DFT results

Ir in place of one Al atom in the top plane of the Al-terminated Al3Ti(110) surface was studied in BEEF-vdW on rescaled rev-vdW-DF2 geometries (remark: the same calculation in rev-vdW-DF2 missed its lab check on pure metals), where its substitution energy (Ir taken from solid Ir, Al returned to solid Al) equals -0.21 eV and its segregation energy (from the like site 5.4 Å deep, negative if this site is favored) equals 0.20 eV.
a single Nb-for-Al substitution in the surface plane of RhAl(110) with mixed Al/Rh termination was studied in rev-vdW-DF2 (remark: this method missed its lab check on pure metals), where its substitution energy (Nb taken from solid Nb, Al returned to solid Al) equals 1.51 eV and its segregation energy (from the like site 4.3 Å deep, negative if this site is favored) equals -0.28 eV.
Within rev-vdW-DF2, H substituting for one Nb atom at a depth of 4.6 Å in Nb(110) (H sitting off-center within the vacancy, E_f of the vacancy included) (remark: this method missed its lab check on pure metals) is found to have a substitution energy (H taken from gaseous ½ H2, Nb returned to solid Nb) of 2.05 eV.
Within r²SCAN, Sn-for-Zr substitution in amorphous ZrB2 (average over sites) (remark: not checked against measurements; a learned potential made the glass) is found to have a substitution energy (against bulk Sn and bulk Zr) of 3.58 eV.
Na-for-Zr substitution in amorphous Ni50Zr50 (average over sites) was studied in RPBE on r²SCAN geometries (remark: not checked against measurements; a learned potential made the glass; only 2 sites gave a value), where its substitution energy (against bulk Na and bulk Zr) equals 1.90 eV.
Within r²SCAN+rVV10 on rescaled rev-vdW-DF2 geometries, Nb_Al in CoAl(110) (Al/Co-terminated, site depth 2.1 Å) (remark: the same calculation in rev-vdW-DF2 missed its lab check on pure metals; the slab may have a lower magnetic state) is found to have a substitution energy (Nb taken from solid Nb, Al returned to solid Al) of 0.66 eV and a segregation energy (from the like site 4.1 Å deep, negative if this site is favored) of -0.50 eV.
Within r²SCAN+rVV10 on rescaled rev-vdW-DF2 geometries, one hydrogen atom incorporated on the platinum sublattice of PtSi at 1.0 Å below the silicon-terminated (011) face (b < a < c setting, H off-centre in the vacancy, vacancy formation included) (remark: the same calculation in rev-vdW-DF2 missed its lab check on pure metals; metastable, as the impurity lies lower away from the site) is found to have a substitution energy (H taken from gaseous ½ H2, Pt returned to solid Pt) of 1.92 eV and a segregation energy (from the like site 4.0 Å deep, negative if this site is favored) of -0.45 eV.
Within r²SCAN+rVV10 on rescaled rev-vdW-DF2 geometries, Rh_Ti defect at a depth of 4.2 Å in Si-terminated C49-TiSi2(021) (lattice constants in the order a < c < b) (remark: the same calculation in rev-vdW-DF2 missed its lab check on pure metals; the real surface would probably be partly covered by its own adatoms) is found to have a substitution energy (Rh taken from solid Rh, Ti returned to solid Ti) of 1.91 eV and a segregation energy (from the like site 4.5 Å deep, negative if this site is favored) of 0.04 eV.
Within rev-vdW-DF2, W substituting for one Ru atom at a depth of 2.3 Å in Ru(10-11) (remark: this method missed its lab check on pure metals) is found to have a substitution energy (W taken from solid W, Ru returned to solid Ru) of -0.53 eV and a segregation energy (from the like site 4.4 Å deep, negative if this site is favored) of -0.26 eV.
Sb-for-Ta substitution in amorphous Ru50Ta50 (average over sites) was studied in RPBE on r²SCAN geometries (remark: not checked against measurements; a learned potential made the glass; only 2 sites gave a value), where its substitution energy (against bulk Sb and bulk Ta) equals 0.76 eV.
Y on W's site in amorphous W2C (mean over sites) was studied in PBEsol on r²SCAN geometries (remark: not checked against measurements; a learned potential made the glass), where its substitution energy (against bulk Y and bulk W) equals -0.05 eV.
Rh in place of one Ti atom 3.1 Å below the Si/Ti-terminated TiSi(210) surface (axes b < c < a) was studied in r²SCAN+rVV10 on rescaled rev-vdW-DF2 geometries (remark: the same calculation in rev-vdW-DF2 missed its lab check on pure metals), where its substitution energy (Rh taken from solid Rh, Ti returned to solid Ti) equals 1.26 eV and its segregation energy (from the like site 5.1 Å deep, negative if this site is favored) equals -0.05 eV.
Nb in place of one Si atom 4.1 Å below the Si-terminated NbSi2(10-12) surface was studied in BEEF-vdW on rescaled rev-vdW-DF2 geometries (remark: the same calculation in rev-vdW-DF2 missed its lab check on pure metals), where its substitution energy (Nb taken from solid Nb, Si returned to solid Si) equals 1.86 eV.
S substituting for one Ti atom at a depth of 4.5 Å in Ti(0001) was studied in r²SCAN+rVV10 on rescaled rev-vdW-DF2 geometries (remark: the same calculation in rev-vdW-DF2 missed its lab check on pure metals; magnetic, but relaxed without spin), where its substitution energy (S taken from gaseous H2S minus H2, Ti returned to solid Ti) equals -1.35 eV.
Within BEEF-vdW on rescaled rev-vdW-DF2 geometries, I_Si in Ti5Si3(0001) (Si/Ti-terminated, site depth 5.1 Å) (remark: the same calculation in rev-vdW-DF2 missed its lab check on pure metals; run without spin, though it may be magnetic) is found to have a substitution energy (I taken from gaseous HI minus ½ H2, Si returned to solid Si) of 2.71 eV.
Within r²SCAN+rVV10 on rescaled rev-vdW-DF2 geometries, one platinum atom incorporated on the zirconium sublattice of ZrSi2 at 4.3 Å below the silicon-terminated (021) face (axes labelled so that c < a < b) (remark: the same calculation in rev-vdW-DF2 missed its lab check on pure metals) is found to have a substitution energy (Pt taken from solid Pt, Zr returned to solid Zr) of 3.14 eV and a segregation energy (from the like site 4.6 Å deep, negative if this site is favored) of 0.25 eV.